DFT results

* α-germanium telluride (space group R3m): PBEsol, Reuss's bound, as under hydrostatic pressure incompressibility 42 GPa; vs measured: bulk modulus = 49.9 GPa
* cubic Laves phase MgCu₂: r2SCAN+rVV10 incompressibility 107 GPa; vs measured: bulk modulus = 88 GPa